SCAN gives the neutral V<sub>Al</sub> defect (next to 1 Al and 3 S) in Al<sub>2</sub>SeS (P-6m2) (under +1.5% of biaxial strain in the (0001) plane (on the ordered crystal's own axes), 32-atom cell, from the pure elements) (remark: doubtful: it includes the strain energy of another functional's geometry) a formation energy of 3.05 eV.
GGA-PBEsol gives the neutral V<sub>Se</sub> defect in zinc-blende ZnSe (F-43m) (32-atom cell, Se-rich) a formation energy of 3.59 eV.